{"compound": "LaGaAs", "space_group": "I-4m2", "system": "-3% biaxial strain parallel to (100)", "method": "DFT-PBEsol", "lattice constant c [Å]": 15.75, "density [g/cm³]": 6.980, "mean distance to the nearest neighbour [Å]": 2.688, "shortest distance from As to its first shell of neighbours [Å]": 2.432, "longest distance from As to its first shell of neighbours [Å]": 2.454, "strain normal to the (100) plane [%]": 4.095}
{"compound": "NiGaAlO4", "space_group": "Imma", "method": "PBE+U", "volume [Å³/atom]": 10}
{"compound": "LiHTaNbO6", "space_group": "R3", "method": "HSE06@PBE", "calculated smallest direct gap [eV]": 5.597}
{"compound": "Na2ZnNbO4", "space_group": "P-6m2", "method": "SevenNet-l3i5 (machine-learned potential)", "volume [Å³/atom]": 14}
{"compound": "CoCl2", "system": "two-dimensional (2D) nanosheet, +3.6% in-plane biaxial strain", "method": "DFT (LDA)", "work function [eV]": 6.0}
{"compound": "GdNiAl3", "space_group": "Pnma", "method": "PBE+U", "formation energy [eV/atom]": -0.6}
{"compound": "CuCo2Ge2", "space_group": "Pmma", "method": "DFT (LDA)", "calculated band gap [eV]": 0.0}
{"compound": "Ga2InB3P6", "space_group": "P3m1", "method": "rev-vdW-DF2", "density of states within about 0.4 eV of the Fermi level [states/eV per atom]": 0.280}